Calculated properties

- crystalline InGaZnO$_4$ (R3m) containing 7.7×10²⁰ cm⁻³ of substitutional Lu on 6.25% of the Zn positions, crystal with Ga and Zn in separate layers, periodic array of neutral dopants, at the undoped r2SCAN lattice, site symmetry 3m: r2SCAN (remark: not checked against measurements) mean nearest-neighbor distance of Lu 2.079 Å, shortest nearest-neighbor distance of Lu 2.075 Å, longest nearest-neighbor distance of Lu 2.081 Å, displacement of Lu from the lattice site 0.04 Å, mean nearest-neighbor distance of the replaced atom in the undoped host 1.987 Å